DFT results

[r²SCAN] BaGaN (Cm): volume = 24.0 Å³ per atom
[r2SCAN shifted to the HSE06 gap] CaHoCuS3 (Cmcm): refractive index at long wavelengths = 2.47, electronic permittivity = 6.09, refractive index at 589 nm = 2.62, birefringence at long wavelengths = 0.068, birefringence at 589 nm = 0.071, onset of direct absorption at 1 per μm = 2.89 eV
[r²SCAN] Tc2CaBaO8 (P-3m1): net magnetic moment = 0.00 μB per atom
[r2SCAN+rVV10] InAlSe2 (Cm): electron mass (at 11° from the normal to the bc plane) = 0.13 m_e, electron mass (along b) = 0.37 m_e, electron mass (at 11° from c) = 0.50 m_e